Calculated properties

* α-cristobalite SiO₂ cut along the (101) plane and hydroxylated to 4.9 Q³ Si–OH groups per nm², etch step (*O)3Si(SH) + HCl(g) → (*O)3SiCl + H2S(g) (HCl replacing SH), in-plane cell area of 1.63 nm²: HSE06-D3(BJ)//r²SCAN+rVV10 with a CCSD(T) cluster correction (remark: r2SCAN+rVV10 missed its lab check on barriers; a higher saddle may lie on the way; a lower path may exist; the saddle covers only a later part of the step) intrinsic activation barrier (referenced to the adsorbed reactants) 1.51 eV, max(E_later − E_earlier) over all pairs of states on the reaction pathway, desorption included 1.51 eV
* GaN(10-10) clean surface, reaction N2H4 → NHNH2* + H* (dissociative adsorption), surface supercell of 0.99 nm²: rev-vdW-DF2//r²SCAN+rVV10 (remark: r2SCAN+rVV10 missed its lab check on barriers) transition-state energy relative to the adsorbed state 0.12 eV, relative energy of the transition state (zero = separated reactants) -1.86 eV, backward reaction barrier 0.52 eV
* hydrogen-terminated Ge(111) surface, reaction Si2Cl6(g) + H* → SiCl3* + SiHCl3(g) (exchange with a surface group; the two bonds swap partners) at a surface Ge atom, surface supercell of 1.25 nm²: HSE06-D3(BJ)//r²SCAN+rVV10 (remark: not checked against measurements) transition-state energy relative to the adsorbed state 2.04 eV, relative energy of the transition state (zero = separated reactants) 1.52 eV, E_a,rev (from adsorbed products) 2.77 eV, max(E_j − E_i) over all states i and later states j of the reaction path, including the desorbed state 2.04 eV
* slab of Si(111) in which every first-layer atom is bonded to one OH, etch step (*Si)3Si(OH) + H2O(g) → (*Si)2Si(OH)2 + *SiH (H2O breaking the Si-Si back bond), in-plane cell area of 1.15 nm²: HSE06-D3(BJ)//r²SCAN+rVV10 (remark: r2SCAN+rVV10 missed its lab check on barriers) intrinsic activation barrier (referenced to the adsorbed reactants) 2.02 eV, transition state energy E_TS referenced to the free reactants 1.22 eV, ΔE‡_rev 1.54 eV
* a-Si₃N₄ with 4.3 NH₂/nm² and 4.3 NH/nm², etch step (*N)2(*NH)Si(OH) + H2O(g) → (*N)2Si(OH)2···*NH2 (H2O adding across the Si-N back bond (to *NH), with a neighbouring group of the surface as the proton's relay), Si bound before reaction to one O (1.64 Å) and three N (1.71, 1.79 and 1.86 Å), 1.16 nm² in-plane cell: r²SCAN+rVV10 (remark: this method missed its lab check on barriers; its edge-sharing tetrahedra may be unusually reactive; one patch of a glass that a learned potential made; one site of one small amorphous model; other bonds change too; the surface is metastable, as it has a lower form) intrinsic activation barrier (referenced to the adsorbed reactants) 2.63 eV, transition state energy E_TS referenced to the free reactants 1.87 eV, ΔE‡_rev 4.40 eV
* F-covered bixbyite In₂O₃(111) with 3.4 F atoms per nm², ligand transfer F* + SOCl2 → Cl* + SOFCl, which hands Cl to a top In atom (originally bonded to 3 O and 3 F), cell area 1.78 nm²: HSE06-D3(BJ)//r²SCAN+rVV10 (remark: r2SCAN+rVV10 missed its lab check on barriers; a higher saddle may lie on the way; the barrier may be largely the molecule's release from another site; the reagent may bind far more strongly at the surface's O) ΔE‡ relative to the adsorbed state 1.34 eV
* Si₀.₅Ge₀.₅(100)-(2×1) with one Cl per dimer atom, etch step Cl(g) → Cl (on its neighbour Si), with none of the surface's bonds parted (the first reaction of Cl• near the Ge-Si back bond of (*Si)2(*SiCl)GeCl), near the site: one Si atom starts bonded to Si at 2.35, Ge at 2.38, Ge at 2.40, Ge at 2.40 Å, 1.22 nm² cell: rev-vdW-DF2//r²SCAN+rVV10 (remark: r2SCAN+rVV10 missed its lab check on barriers; another bond may react more easily; its electronic state is in doubt; one random arrangement of the alloy; semilocal DFT tends to lower or remove radicals' barriers; the etchant has already bound at the start; the saddle may be that of another motion) forward activation energy, relative to the initial state (IS) -0.01 eV
* a-Si:H supercell of composition H₁₂Si₁₀₈ (hydrogen atomic fraction 10%), reaction Si-Si + HCl → Si-Cl + H-Si of one molecule with one Si-Si bond, scission of a representative 2.41 Å Si–Si bond, attacked end attached to 4 Si, leaving end to 4 Si at 90°, 107° and 118° relative to the scissile bond: r²SCAN+rVV10 (remark: barely checked against measurements; a learned potential made the glass; other bonds change too; probably about 0.2 eV too low, to judge by coupled cluster on molecules; the highest of 2 saddles) E_a (from the molecule's lowest state next to the bond) 0.20 eV
* bare In0.5Ga0.5As(110), etch step (*AsH)(*Br)2GaBr → the surface without it + GaBr3(g) (GaBr3 leaving; once the site has reacted with 3 HBr), 1.46 nm² cell: ωB97M-V//r²SCAN+rVV10 (remark: not checked against measurements; no saddle was found; the alloy is an ordered stand-in) forward activation energy 1.67 eV
* diamond(100)-2×1 with two H per surface dimer, one on each atom, etch step (*C)CH3 + H(g) → *C• + CH4(g) (H• breaking the last C-C back bond; once the site has reacted with 2 H2), cell area 1.01 nm²: ωB97M-V//r²SCAN+rVV10 (remark: r2SCAN+rVV10 missed its lab check on barriers; semilocal DFT tends to lower or remove radicals' barriers) ΔE‡ relative to the adsorbed state 0.69 eV, apparent activation barrier relative to the separated reactants 0.73 eV, reverse activation barrier relative to the adsorbed products 4.57 eV, largest cumulative energy rise from any state to a later one on the reaction and desorption pathway 0.73 eV
* hydroxylated α-Al₂O₃(0001) slab carrying 15.3 bridging OH groups per square nanometre, reaction O-ZrCl3* + H2O → O-ZrCl2(OH)* + HCl (co-reactant's ligand exchange; following O-H* + ZrCl4 → O-ZrCl3* + HCl; the grafted Zr is bonded to one O and two OH of the surface), simulation cell of area 1.37 nm²: rev-vdW-DF2//r²SCAN+rVV10 (remark: r2SCAN+rVV10 missed its lab check on barriers) transition-state energy above the adsorbed reactants 0.73 eV, transition state energy E_TS referenced to the non-interacting reactants -0.01 eV, activation barrier for the reverse reaction, starting from the adsorbed products 0.16 eV, overall barrier E_b (biggest climb from any state to a downstream state, up to and including desorption) 1.11 eV
* glassy Hf₂Si₂O₅N₂, reaction Si-O + NH3 → Si-NH2 + H-O of one molecule with one Si-O bond, for cleavage of one typical 1.59 Å bond between the Si under attack (bound to 4 O) and the departing O (bound to 1 Si and 1 Hf, bond angle 129°): r²SCAN on r²SCAN+rVV10 geometries (remark: barely checked against measurements; a learned potential made the glass; other bonds change too; probably about 0.2 eV too low, to judge by coupled cluster on molecules; the search is unsure in glasses with a metal; the highest of 2 saddles; includes the molecule's move from another atom, where it may react more easily; a higher saddle may lie on the way) E_a (from the molecule's lowest state next to the bond) 1.67 eV